DFT results

## CsKSiH6 in F-43m, no. 216, V_{Cs} (q = 0), 72-atom cell, from the pure elements
PBEsol results
E_form: 3.5 eV